r²SCAN with HSE06 band edges gives Sn at the Sb position in orthorhombic CuNiSbS₃ (space group P2₁2₁2₁) (in the growth limit that most favours this defect) a ΔEf(q = 0) with the Fermi energy at the VBM of 1.11 eV and a ΔEf(q = -1) with the Fermi energy at the VBM of 1.27 eV.
r²SCAN with HSE06 band edges gives O on P's site in Mg2Si2As3P (space group C2) (in the growth that favours it most) a ΔEf(q = +1) with the Fermi energy at the VBM of 1.29 eV, a ΔEf(q = 0) with the Fermi energy at the VBM of 2.23 eV and a ΔEf(q = -1) with the Fermi energy at the VBM of 3.44 eV.
r²SCAN with HSE06 band edges predicts that Mg vacancy in CaMg(AsO4)F (space group C2/c) (in the growth that favours it most) has a ΔEf(q = +4) with the Fermi energy at the VBM of 3.03 eV, a ΔEf(q = +3) with the Fermi energy at the VBM of 2.61 eV, a ΔEf(q = +2) with the Fermi energy at the VBM of 2.49 eV, a ΔEf(q = +1) with the Fermi energy at the VBM of 3.94 eV, a ΔEf(q = 0) with the Fermi energy at the VBM of 5.46 eV and a ΔEf(q = -1) with the Fermi energy at the VBM of 6.46 eV.
r²SCAN with HSE06 band edges predicts that Cu on Zn's site in wurtzite ZnS (space group P63mc) (in the growth that favours it most) (remark: further charges may be stable) has a ΔEf(q = 0) with the Fermi energy at the VBM of 0.26 eV and a ΔEf(q = -1) with the Fermi energy at the VBM of 1.76 eV.